DFT results

compound; symmetry; theory; remark; enthalpy of formation [eV/atom]
KSnH; Ama2; SCAN; doubtful: it includes the strain energy of another functional's geometry; -0.24
Ni2AuIn2; P4/mbm; PET-OMat-S (machine-learned potential); -; -0.14